Formula & Symmetry & System & Theory & Remark & ω_max(Γ) [cm⁻¹] \\
\hline
Ca2AuAs & Fm-3m & ε_biax = -1.5% in the (110) plane & DFT (PBEsol) & without LO-TO splitting & 205 \\
MgInAlO4 & R3m & -1% axial strain in the [1-100] direction & DFT (PBEsol) & without LO-TO splitting & 700 \\
L10 FePt & P4/mmm & - & DFT (PBE) & without LO-TO splitting & 226 \\
sinoite (Si2N2O) & - & +1% axial strain in the [100] direction & PET-MAD-S 1.6+D3(BJ) (machine-learned potential) & without LO-TO splitting & 1046 \\